formula	system	functional	remark	result
gaseous Hacnac	name: 4-methylamino-3-penten-2-one	PBE0-D3(BJ)//ωB97X-D3(BJ)	this method's mean absolute error is over its lab check's limit; more diffuse functions might bind the anion more; the ion is at best metastable; a dipole-bound anion wouldn't show in this basis	adiabatic electron affinity (AEA) -0.34 eV
gaseous ZnEt(OEt)	name: ethoxo(ethyl)zinc	CCSD(T)//ωB97X-D3(BJ)	not checked against measurements; the ion is at best metastable	adiabatic electron affinity (AEA) -0.11 eV; anion VDE 0.79 eV
gaseous GaH2(NEtMe)	name: (ethylmethylamido)dihydridogallium	r2SCAN-D4//ωB97X-D3(BJ)	not checked against measurements; the ion is at best metastable	adiabatic electron affinity (AEA) 0.14 eV; anion VDE 0.83 eV
gaseous SiH2(nPr)	name: dihydrido(propyl)silicon	ωB97M-V//ωB97X-D3(BJ)	-	adiabatic electron affinity (AEA) 1.30 eV
gaseous V(NH2)2	name: diamidovanadium	CCSD(T)//ωB97X-D3(BJ)	not checked against measurements; a ground state's spin is unsure; the ion may have a lower form	adiabatic electron affinity (AEA) 0.30 eV; anion VDE 0.72 eV
gaseous Au(NH3)	name: amminegold	ωB97M-V//ωB97X-D3(BJ)	not checked against measurements; unsure, as CCSD(T) disagrees	AEA (anion consists of loosely bound fragments) 1.70 eV; vertical detachment energy (VDE) of the anion as a loosely bound fragment complex 2.13 eV
gaseous BCl2(NHMe)	name: dichloro(methylamino)borane	PBE0-D3(BJ)//ωB97X-D3(BJ)	not checked against measurements; the ion is at best metastable; a dipole-bound anion wouldn't show in this basis	adiabatic electron affinity (AEA) -0.57 eV
gaseous GaMe2(iPr)	name: isopropyldimethylgallium	B2GP-PLYP-D3(BJ)//ωB97X-D3(BJ)	not checked against measurements; the ion is at best metastable	adiabatic electron affinity (AEA) -0.06 eV; anion VDE 0.68 eV